First-principles data

Ga2O3 in the amorphous phase, Ga atom (bonded to 4 O; 2.48 Å from the defect) at interstitial H (charge -1; as a hydroxyl; nearest metals Ga at 2.4 Å, Ga at 2.5 Å, Ga at 2.6 Å, Ga at 2.6 Å and Ga at 2.9 Å) by r²SCAN (remark: such values missed their lab check; a learned potential made the glass; metals trap two of the electrons; includes a lasting rearrangement of the glass) → quadrupole coupling C_Q of ⁷¹Ga 11.9 MHz, field-gradient asymmetry η 0.55
amorphous GaZnO_x (Ga/Zn = 5/1), Ga atom (bonded to 4 O; 2.39 Å from the defect) at interstitial H (charge -1; as a hydroxyl; nearest metals Ga at 2.4 Å, Ga at 2.6 Å, Zn at 2.6 Å, Ga at 2.7 Å and Zn at 2.9 Å) by LAK on r2SCAN geometries (remark: such values missed their lab check; a learned potential made the glass; metals trap two of the electrons; includes a lasting rearrangement of the glass) → quadrupole coupling C_Q of ⁷¹Ga 14.4 MHz
amorphous InGaO_x (In/Ga = 1/5), Ga atom (bonded to 4 O; 3.43 Å from the defect) at interstitial H (charge +1; as a hydroxyl; nearest metals Ga at 2.3 Å, Ga at 2.6 Å, Ga at 2.8 Å, Ga at 2.8 Å and Ga at 2.8 Å) by LAK on r2SCAN geometries (remark: such values missed their lab check; a learned potential made the glass) → quadrupole coupling C_Q of ⁷¹Ga 12.9 MHz